First-principles data

InGaZnO₄ in a low-density amorphous state at 5.53 g/cm³, O atom (bonded to 1 Ga and 2 Zn at 1.82 to 1.90 Å), melt-quench model no. 6, without defects
functional: r2SCAN with semicore states
remark: such values missed their lab check; a learned potential made the glass
nuclear quadrupole coupling constant C_Q of ¹⁷O: 4.12 MHz

amorphous In-Ga-Zn-O (In:Ga:Zn = 2:2:1), O atom (bonded to 3 In and 1 Ga at 1.94 to 2.34 Å), melt-quench model no. 7, without defects
functional: HSE06 on r2SCAN geometries
remark: such values missed their lab check; a learned potential made the glass
nuclear quadrupole coupling constant C_Q of ¹⁷O: -2.86 MHz

amorphous In-Ga-Zn-O (In:Ga:Zn = 3:1:1), O atom (bonded to 3 In; 2.88 Å from the defect) at interstitial H (charge +1; as a hydroxyl; nearest metals Zn at 2.4 Å, In at 2.6 Å, Ga at 2.7 Å, In at 3.1 Å and In at 3.1 Å)
functional: r2SCAN meta-GGA
remark: such values missed their lab check; a learned potential made the glass
nuclear quadrupole coupling constant C_Q of ¹⁷O: 4.83 MHz
asymmetry parameter of the nuclear quadrupole interaction: 0.72

amorphous In-Ga-Zn-O (In:Ga:Zn = 4:2:3), O atom (bonded to 3 In; 3.46 Å from the defect) at interstitial H (charge +1; as a hydroxyl; nearest metals Zn at 2.3 Å, Zn at 2.4 Å, In at 2.7 Å, In at 2.8 Å and Ga at 2.9 Å)
functional: r2SCAN meta-GGA
remark: such values missed their lab check; a learned potential made the glass; the structure isn't a minimum in HSE06; includes a lasting rearrangement of the glass
nuclear quadrupole coupling constant C_Q of ¹⁷O: 6.44 MHz
asymmetry parameter of the nuclear quadrupole interaction: 0.12

amorphous In-Ga-Zn-O (In:Ga:Zn = 4:1:1), O atom (bonded to 2 In and 1 Ga; 2.44 Å from the defect) at an O vacancy holding two H (charge 0; as two H on metals; the missing O was bonded to 2 In, 1 Ga and 1 Zn; nearest metals Ga at 2.0 Å, In at 2.4 Å, Zn at 2.4 Å, In at 2.5 Å and In at 3.2 Å)
functional: r2SCAN meta-GGA
remark: such values missed their lab check; a learned potential made the glass
nuclear quadrupole coupling constant C_Q of ¹⁷O: 5.85 MHz
asymmetry parameter of the nuclear quadrupole interaction: 0.21

amorphous In-Ga-Zn-O (In:Ga:Zn = 5:1:6), O atom (bonded to 3 In and 1 Zn at 2.05 to 2.18 Å), melt-quench model no. 1, without defects
functional: r2SCAN meta-GGA
remark: such values missed their lab check; a learned potential made the glass
nuclear quadrupole coupling constant C_Q of ¹⁷O: -1.75 MHz
asymmetry parameter of the nuclear quadrupole interaction: 0.78

amorphous In-Ga-Zn-O (In:Ga:Zn = 1:3:6), O atom (bonded to 1 In, 1 Ga and 1 Zn; to 2 In, 1 Ga and 1 Zn without the defect; 3.18 Å from the defect) at an O vacancy holding one H (charge -1; as H on metal; the missing O was bonded to 2 In, 1 Ga and 1 Zn; nearest metals In at 2.0 Å, Zn at 2.0 Å, Ga at 2.5 Å, In at 2.6 Å and Zn at 3.1 Å)
functional: HSE06 on r2SCAN geometries
remark: such values missed their lab check; a learned potential made the glass; the structure isn't a minimum in HSE06; metals trap two of the electrons, and in HSE06 such forms are almost never as stable as charge +1; includes a lasting rearrangement of the glass; the sign means little, as η is near 1
nuclear quadrupole coupling constant C_Q of ¹⁷O: -3.96 MHz

amorphous In-Zn-O with In:Zn = 2:1, O atom (bonded to 4 In; 3.84 Å from the defect) at an O vacancy (charge +2; the missing O was bonded to 3 In and 1 Zn; nearest metals Zn at 1.9 Å, In at 2.3 Å, In at 2.6 Å, In at 2.7 Å and In at 3.2 Å)
functional: r2SCAN meta-GGA
remark: such values missed their lab check; a learned potential made the glass
nuclear quadrupole coupling constant C_Q of ¹⁷O: -1.69 MHz
asymmetry parameter of the nuclear quadrupole interaction: 0.44